Compound, Theory, Remark, "Dissociation constant (pKa, 25 °C)"
the aqueous equilibrium [SbCl(OH)2] + H2O ⇌ [SbCl(OH)3]⁻ + H⁺, r2SCAN-D4/SMD//B3LYP-D4 with no outer waters and a literature proton hydration energy, the same calculation in ωB97M-V/SMD missed its lab check; the method's mean absolute error on like measurements is 4.0 log units, 5.2